Calculated properties

* Hf₂Ni (#140), r2SCAN structure: PBEsol + Boltzmann transport with a constant mean free path (remark: not checked against measurements) three-axis-averaged transverse orbital Δρ/ρ(0) at Bℓ = 100 T nm (ℓ the mean free path) 4.5 %, three-axis-averaged transverse orbital Δρ/ρ(0) at Bℓ = 1000 T nm (ℓ the mean free path) 120 %, longitudinal orbital MR (three-axis average, field × mean free path = 100 T nm) 2.4 %, longitudinal orbital MR (three-axis average, field × mean free path = 1000 T nm) 42 %
* one S atom on free-standing pristine monolayer 1H-WS2, at the transition state for passing through: HSE06-D3(BJ) on r2SCAN+rVV10 geometries (remark: bonds of the sheet break open; the guest pulls one of the sheet's atoms from its place; changing places with one of the sheet's atoms may be far easier; changing places with one of the sheet's atoms is probably far easier) calculated electronic bandgap at the Gamma point (periodic sheet, 81 atoms) 1.51 eV
* chlorine substituted for silicon at the (103)[010] symmetrical tilt grain boundary in C11b-structured WSi₂, one solute atom per 1.00 nm²: RPBE (remark: not checked against measurements) change in Griffith work of interfacial separation per solute atom (Rice-Wang, negative if embrittling), solute at the energetically preferred site on either fracture surface -4.30 eV
* gas-phase reaction BH3(py) → BH3 + pyridine, py: pyridine: ωB97M(2)//PBE0-D3(BJ) (remark: this method missed its lab check) bond dissociation enthalpy, ΔH_298 138.4 kJ mol⁻¹
* amorphous HfO₂ surface bearing 6.7 OH groups per nm², HfI4 adsorbed, 1.19 nm² cell, gas at 10 Pa: transition-state theory on r2SCAN+rVV10 (remark: not checked against measurements; one patch of a glass that a learned potential made) log10 of the equilibrium site occupancy (fraction of sites) by the intact molecule at 250 °C, neglecting reactions 0.0
* B₂H₆ adsorption on Si(100)-2×1 with a single H on each atom of every dimer, coverage 0.85 per nm², intact: RPBE-D3//r2SCAN+rVV10 (remark: not checked against measurements) E_ad (negative values indicate attraction to the surface) -0.19 eV
* O vacancy with added N near the amorphous HfO₂/amorphous InGa₃Zn₂O₈ interface, 2.5 Å into the amorphous InGa3Zn2O8 from interface 1: HISS (remark: one site in one model; includes a wider rearrangement of the stack; not checked against measurements) energy gain on capture of a free N atom (positive if bound) without change of the charge state +1 3.83 eV, energy gain on capture of a free N atom (positive if bound) without change of the charge state 0 4.04 eV, energy required to remove the N atom to a free atom, with the Fermi level at the CBM of amorphous InGa₃Zn₂O₈ 4.36 eV
* unmodified (001) face of monoclinic-phase WO₃, etch step NF3(g) → 2 F (each on 1 W) + NF (on 1 O) (NF3 breaking its N-F bond), 1.08 nm² cell: r2SCAN+rVV10 q_TS(W) of the reacting atom (Bader) 3.21 e, q_TS(O) of the reacting atom (Bader) -1.06 e, q_TS(N) of the reacting atom (Bader) 0.90 e, q_TS(F) of the reacting atom (Bader) -0.61 e
* SiO₂(101) (α-cristobalite) with a surface hydroxyl density of 4.9 nm⁻² in the form of single silanols, etch step (*O)3SiH + H2O(g) → (*O)2SiH(OH) + *OH (H2O breaking the Si-O back bond), 1.63 nm² cell: ωB97M-V//r2SCAN+rVV10 with a CCSD(T) cluster correction (remark: r2SCAN+rVV10 missed its lab check on barriers) activation energy E_a, referenced to the adsorbed state 2.00 eV, transition-state energy relative to the separated reactants 1.38 eV, activation energy of the reverse reaction 0.93 eV
* CH₃CHOH on Ru(0001): optB88-vdW//rev-vdW-DF2 (remark: the same calculation in rev-vdW-DF2 missed its lab check) formation energy relative to CH₄(g), H₂O(g) and H₂(g) 1.26 eV
* 3C-SiC (F-43m) containing 1.5×10²¹ cm⁻³ of substitutional Bi_C (3.12% of the C sublattice), periodic array of neutral dopants, at the undoped r2SCAN lattice, no spin-orbit coupling: TASK on r2SCAN geometries (remark: the same calculation in HSE06 missed its lab check; the mass is rough, as the band is strongly mixed) optical effective mass of electrons m*_opt 0.336 m_0, intraband plasma frequency 2.49 eV
* α-AlF₃ (11-20), reaction AlH2* + F* + SiH4(g) → AlH3* + SiH3F(g) at a top Al atom (originally bonded to 5 F), 1.39 nm² cell: ωB97M-V//r2SCAN+rVV10 (remark: not checked against measurements; a state may be metastable) ligand uptake energy (negative = exothermic) 1.15 eV